Calculated properties

the gas-phase dissociative electron attachment e⁻ + CH2tBu → Me2C=CH2 + CH3⁻, parent molecule: neopentyl radical / r2SCAN-D4//ωB97X-D3(BJ) (remark: not checked against measurements) / thermochemical threshold energy at 0 K: 0.97 eV
gas-phase dissociative ionization e⁻ + LaCl2(OiPr) → LaCl(OiPr)⁺ + Cl + 2 e⁻ / r2SCAN-D4//ωB97X-D3(BJ) (remark: not checked against measurements) / thermochemical threshold energy at 0 K: 10.46 eV
gas-phase dissociative ionization e⁻ + GaMe(OAc) → GaMe⁺ + OAc + 2 e⁻ / B2GP-PLYP-D3(BJ)//ωB97X-D3(BJ) (remark: not checked against measurements) / thermochemical threshold energy at 0 K: 10.88 eV
reaction Rh(NH<sub>2</sub>)<sub>3</sub>(g) + e⁻ → Rh(NH<sub>2</sub>)<sub>2</sub>⁻(g) + NH<sub>2</sub>(g) / PBE0-D3(BJ)//ωB97X-D3(BJ) (remark: not checked against measurements; a ground state's spin is unsure) / thermochemical threshold energy at 0 K: 1.71 eV
reaction MoCl<sub>2</sub>(CO)<sub>3</sub>(g) + e⁻ → MoCl<sub>2</sub>(CO)<sub>2</sub>⁻(g) + CO(g) / PBE0-D3(BJ)//ωB97X-D3(BJ) (remark: not checked against measurements; a ground state's spin is unsure) / thermochemical threshold energy at 0 K: -1.80 eV
gas-phase dissociative ionization e⁻ + TiMe4 → TiMe3⁺ + CH3 + 2 e⁻ / r2SCAN-D4//ωB97X-D3(BJ) (remark: not checked against measurements) / thermochemical threshold energy at 0 K: 9.45 eV
the gas-phase dissociative ionization e⁻ + Mo(NtBu)2(OH)2 → Mo(NtBu)(OH)2⁺ + NtBu + 2 e⁻ / B2GP-PLYP-D3(BJ)//ωB97X-D3(BJ) (remark: not checked against measurements) / thermochemical threshold energy at 0 K: 11.70 eV
gas-phase dissociative electron attachment e⁻ + BF3(SMe2) → BF2(SMe2) + F⁻ / r2SCAN-D4//ωB97X-D3(BJ) (remark: not checked against measurements) / thermochemical threshold energy at 0 K: 3.71 eV
gas-phase dissociative electron attachment e⁻ + MeN=CH2 → H2CN⁻ + CH3, parent molecule: N-methylmethanimine / B2GP-PLYP-D3(BJ)//ωB97X-D3(BJ) (remark: not checked against measurements) / thermochemical threshold energy at 0 K: 2.53 eV
the gas-phase dissociative ionization e⁻ + Rh(iPr-amd)(CO)2 → Rh(iPr-amd)(CO) + CO⁺ + 2 e⁻, iPr-amd: N,N'-diisopropylacetamidinato / ωB97M-V//ωB97X-D3(BJ) (remark: not checked against measurements) / thermochemical threshold energy at 0 K: 16.26 eV
gas-phase dissociative ionization e⁻ + RuMe3 → RuMe2⁺ + CH3 + 2 e⁻ / B2GP-PLYP-D3(BJ)//ωB97X-D3(BJ) (remark: not checked against measurements) / thermochemical threshold energy at 0 K: 9.77 eV
F⁺ fragment ion production via e⁻ + IrH<sub>2</sub>F<sub>2</sub> → IrH<sub>2</sub>F + F⁺ + 2e⁻ in the gas phase / r2SCAN-D4//ωB97X-D3(BJ) (remark: not checked against measurements) / thermochemical threshold energy at 0 K: 21.90 eV
the gas-phase dissociative electron attachment e⁻ + GaMe3(OH2) → GaMe2(OH2) + CH3⁻ / ωB97M-V//ωB97X-D3(BJ) (remark: not checked against measurements) / thermochemical threshold energy at 0 K: 3.27 eV
F⁺ fragment ion production via e⁻ + SbF<sub>2</sub> → SbF + F⁺ + 2e⁻ in the gas phase / CCSD(T)//ωB97X-D3(BJ) (remark: not checked against measurements) / thermochemical threshold energy at 0 K: 21.83 eV
gas-phase ion-pair dissociation e⁻ + GeOI<sub>2</sub> → GeOI⁺ (rearranged) + I⁻ + e⁻ / PBE0-D3(BJ)//ωB97X-D3(BJ) (remark: not checked against measurements) / thermochemical threshold energy at 0 K: 7.37 eV
gas-phase dissociative ionization e⁻ + Cu(acac)(SMe2) → Cu(SMe2)⁺ + acac + 2 e⁻, acac: acetylacetonato / r2SCAN-D4//ωB97X-D3(BJ) (remark: not checked against measurements) / thermochemical threshold energy at 0 K: 10.09 eV
gas-phase DEA reaction CF<sub>3</sub>COOH + e⁻ → CF<sub>3</sub>CO<sub>2</sub>⁻ + H, parent molecule: trifluoroacetic acid / ωB97M-V//ωB97X-D3(BJ) (remark: not checked against measurements) / thermochemical threshold energy at 0 K: 0.40 eV
gas-phase EI fragmentation pathway GaCl(OH) + e⁻ → [GaCl]⁺ + OH + 2e⁻ / PBE0-D3(BJ)//ωB97X-D3(BJ) (remark: not checked against measurements) / thermochemical threshold energy at 0 K: 11.85 eV
gas-phase ion-pair formation e⁻ + n-C3F7I → CF2ICF2⁻ (as loosely held pieces) + CF3⁺ + e⁻, parent molecule: heptafluoro-1-iodopropane / B2GP-PLYP-D3(BJ)//ωB97X-D3(BJ) (remark: not checked against measurements) / thermochemical threshold energy at 0 K: 9.73 eV
the gas-phase dissociative ionization e⁻ + InH3(SMe2) → InH3⁺ (as loosely held pieces) + Me2S + 2 e⁻ / B2GP-PLYP-D3(BJ)//ωB97X-D3(BJ) (remark: not checked against measurements) / thermochemical threshold energy at 0 K: 10.18 eV
gas-phase dissociative electron attachment e⁻ + Ga(tBu)3 → Ga(tBu)2 + tBu⁻ / ωB97M-V//ωB97X-D3(BJ) (remark: not checked against measurements) / thermochemical threshold energy at 0 K: 2.70 eV
electron-induced cleavage of a free TiCl<sub>2</sub>(OH)<sub>2</sub> molecule into neutral TiCl<sub>2</sub>(OH), the OH⁺ fragment ion and 2 outgoing electrons / ωB97M-V//ωB97X-D3(BJ) (remark: not checked against measurements) / thermochemical threshold energy at 0 K: 17.18 eV
gas-phase dissociative ionization e⁻ + AsH2(OtBu) → AsH2⁺ + OtBu + 2 e⁻ / ωB97M-V//ωB97X-D3(BJ) (remark: not checked against measurements) / thermochemical threshold energy at 0 K: 12.08 eV
gas-phase dissociative ionization e⁻ + VMe → V + CH3⁺ + 2 e⁻ / B2GP-PLYP-D3(BJ)//ωB97X-D3(BJ) (remark: not checked against measurements; a ground state's spin is unsure) / thermochemical threshold energy at 0 K: 11.86 eV
Cl⁺ fragment ion production via e⁻ + GeF<sub>3</sub>Cl → GeF<sub>3</sub> + Cl⁺ + 2e⁻ in the gas phase / CCSD(T)//ωB97X-D3(BJ) (remark: not checked against measurements) / thermochemical threshold energy at 0 K: 16.98 eV
gas-phase DEA reaction AlHF<sub>2</sub> + e⁻ → AlHF⁻ + F / CCSD(T)//ωB97X-D3(BJ) (remark: not checked against measurements) / thermochemical threshold energy at 0 K: 5.48 eV
electron-impact cracking of ZnCl<sub>2</sub>(NH<sub>3</sub>) gas to ZnCl(NH<sub>3</sub>)⁺ + Cl + 2e⁻ / CCSD(T)//ωB97X-D3(BJ) (remark: not checked against measurements) / thermochemical threshold energy at 0 K: 10.73 eV
electron-attachment-induced cleavage of vapor-phase GeH<sub>2</sub>F into neutral GeH<sub>2</sub> and the atomic fluorine anion / B2GP-PLYP-D3(BJ)//ωB97X-D3(BJ) (remark: not checked against measurements) / thermochemical threshold energy at 0 K: 0.89 eV
electron-impact cracking of CrO<sub>2</sub> gas to CrO⁺ + O + 2e⁻ / CCSD(T)//ωB97X-D3(BJ) (remark: not checked against measurements; a large triples correction; spin-contaminated) / thermochemical threshold energy at 0 K: 13.70 eV
electron-attachment-induced cleavage of vapor-phase RuO<sub>2</sub>F into neutral RuOF and the atomic oxygen anion / CCSD(T)//ωB97X-D3(BJ) (remark: not checked against measurements; some of this molecule's thresholds have a large triples correction; a ground state's spin is unsure) / thermochemical threshold energy at 0 K: 3.43 eV
electron-attachment-induced cleavage of vapor-phase PO<sub>2</sub>(OH) into neutral PO(OH) and the atomic oxygen anion / r2SCAN-D4//ωB97X-D3(BJ) (remark: not checked against measurements) / thermochemical threshold energy at 0 K: 3.63 eV
electron-induced dipolar dissociation of gaseous BHBr into Br⁻ and BH⁺ / ωB97M-V//ωB97X-D3(BJ) (remark: not checked against measurements) / thermochemical threshold energy at 0 K: 10.03 eV